Calculated properties

DFT-r2SCAN gives an In dopant on a Ga site (site 2 of 3) in La₂Rh₃CuGa₄ (space group P-4m2) (1 in every 16 substituted) a ΔE_sub of 0.49 eV.